Computed values

[a learned potential, quasi-harmonic to first order, on a structure that the potential relaxed and DFT didn't] CdZnSi2P4 (space group I-4): average linear thermal expansion coefficient at 300 K (machine-learning potential) = 4.4 ×10⁻⁶ K⁻¹, average coefficient of linear thermal expansion between 300 and 1000 K from a machine-learned interatomic potential = 5.3 ×10⁻⁶ K⁻¹, Grüneisen γ (300 K, ML potential) = 0.68, thermal pressure coefficient αK_T at 300 K (MLIP) = 1.18 MPa/K, axial thermal expansivity along a at T = 300 K using a machine-learned force field = 6.1 ×10⁻⁶ K⁻¹, coefficient of thermal expansion in the b direction at 300 K calculated with a machine learning interatomic potential = 6.1 ×10⁻⁶ K⁻¹
[a learned potential, quasi-harmonic to first order, on a structure that the potential relaxed and DFT didn't] CuGa2AsS2 (space group No. 119): average linear thermal expansion coefficient at 300 K (machine-learning potential) = 7.5 ×10⁻⁶ K⁻¹, average coefficient of linear thermal expansion between 300 and 1000 K from a machine-learned interatomic potential = 8.3 ×10⁻⁶ K⁻¹, Grüneisen γ (300 K, ML potential) = 0.96, thermal pressure coefficient αK_T at 300 K (MLIP) = 1.81 MPa/K, axial thermal expansivity along a at T = 300 K using a machine-learned force field = 7.2 ×10⁻⁶ K⁻¹, coefficient of thermal expansion in the b direction at 300 K calculated with a machine learning interatomic potential = 7.2 ×10⁻⁶ K⁻¹
[a learned potential, quasi-harmonic to first order, on a structure that the potential relaxed and DFT didn't] Al2GeTe (space group No. 122): average linear thermal expansion coefficient at 300 K (machine-learning potential) = 5.2 ×10⁻⁶ K⁻¹, average coefficient of linear thermal expansion between 300 and 1000 K from a machine-learned interatomic potential = 5.9 ×10⁻⁶ K⁻¹, Grüneisen γ (300 K, ML potential) = 0.64, thermal pressure coefficient αK_T at 300 K (MLIP) = 0.90 MPa/K, axial thermal expansivity along a at T = 300 K using a machine-learned force field = 5.6 ×10⁻⁶ K⁻¹, coefficient of thermal expansion in the b direction at 300 K calculated with a machine learning interatomic potential = 5.6 ×10⁻⁶ K⁻¹
[a learned potential, quasi-harmonic to first order, on a structure that the potential relaxed and DFT didn't] ZnAlPS (space group No. 160): average linear thermal expansion coefficient at 300 K (machine-learning potential) = 4.9 ×10⁻⁶ K⁻¹, average coefficient of linear thermal expansion between 300 and 1000 K from a machine-learned interatomic potential = 5.9 ×10⁻⁶ K⁻¹, Grüneisen γ (300 K, ML potential) = 0.71, thermal pressure coefficient αK_T at 300 K (MLIP) = 1.25 MPa/K, axial thermal expansivity along a at T = 300 K using a machine-learned force field = 4.9 ×10⁻⁶ K⁻¹, coefficient of thermal expansion in the b direction at 300 K calculated with a machine learning interatomic potential = 4.9 ×10⁻⁶ K⁻¹
[a learned potential, quasi-harmonic to first order, on a structure that the potential relaxed and DFT didn't] α-LiMgP: average linear thermal expansion coefficient at 300 K (machine-learning potential) = 14.3 ×10⁻⁶ K⁻¹, average coefficient of linear thermal expansion between 300 and 1000 K from a machine-learned interatomic potential = 16.1 ×10⁻⁶ K⁻¹, Grüneisen γ (300 K, ML potential) = 1.23, thermal pressure coefficient αK_T at 300 K (MLIP) = 2.45 MPa/K, axial thermal expansivity along a at T = 300 K using a machine-learned force field = 14.3 ×10⁻⁶ K⁻¹, coefficient of thermal expansion in the b direction at 300 K calculated with a machine learning interatomic potential = 14.3 ×10⁻⁶ K⁻¹
[a learned potential, quasi-harmonic to first order, on a structure that the potential relaxed and DFT didn't] Cd2SnSiP4 (space group I-4): average linear thermal expansion coefficient at 300 K (machine-learning potential) = 4.4 ×10⁻⁶ K⁻¹, average coefficient of linear thermal expansion between 300 and 1000 K from a machine-learned interatomic potential = 5.2 ×10⁻⁶ K⁻¹, Grüneisen γ (300 K, ML potential) = 0.64, thermal pressure coefficient αK_T at 300 K (MLIP) = 1.02 MPa/K, axial thermal expansivity along a at T = 300 K using a machine-learned force field = 6.2 ×10⁻⁶ K⁻¹, coefficient of thermal expansion in the b direction at 300 K calculated with a machine learning interatomic potential = 6.2 ×10⁻⁶ K⁻¹
[a learned potential, quasi-harmonic to first order, on a structure that the potential relaxed and DFT didn't] ScCo2Si2 (scandium cobalt silicide) (space group No. 139): average linear thermal expansion coefficient at 300 K (machine-learning potential) = 8.1 ×10⁻⁶ K⁻¹, average coefficient of linear thermal expansion between 300 and 1000 K from a machine-learned interatomic potential = 9.1 ×10⁻⁶ K⁻¹, Grüneisen γ (300 K, ML potential) = 1.48, thermal pressure coefficient αK_T at 300 K (MLIP) = 3.85 MPa/K, axial thermal expansivity along a at T = 300 K using a machine-learned force field = 9.0 ×10⁻⁶ K⁻¹, coefficient of thermal expansion in the b direction at 300 K calculated with a machine learning interatomic potential = 9.0 ×10⁻⁶ K⁻¹
[a learned potential, quasi-harmonic to first order, on a structure that the potential relaxed and DFT didn't] Hf4CN3 (space group No. 166): average linear thermal expansion coefficient at 300 K (machine-learning potential) = 5.9 ×10⁻⁶ K⁻¹, average coefficient of linear thermal expansion between 300 and 1000 K from a machine-learned interatomic potential = 7.0 ×10⁻⁶ K⁻¹, Grüneisen γ (300 K, ML potential) = 1.77, thermal pressure coefficient αK_T at 300 K (MLIP) = 4.82 MPa/K, axial thermal expansivity along a at T = 300 K using a machine-learned force field = 5.9 ×10⁻⁶ K⁻¹, coefficient of thermal expansion in the b direction at 300 K calculated with a machine learning interatomic potential = 5.9 ×10⁻⁶ K⁻¹